DFT results

formula & space group & functional & V(pristine) − V(with one vacancy) for the most weakly bound Li atom [Å³] & ΔM_tot of the cell on removal of one Li atom [Bohr magnetons] \\
\hline
BGeLiO4 & I-4 & r2SCAN & -2.1 & 1 \\